DFT results

With r²SCAN, we obtain for CuZn2IrO6 in P21/c a splitting between the top valence band and the next same-spin band of 0.12 eV.